## PtGaAl$_4$ intermetallic [Fddd]
r2SCAN+SOC results
remark: doubtful
electronic density of states near the Fermi level (within about 0.4 eV): 0.226 states/eV per atom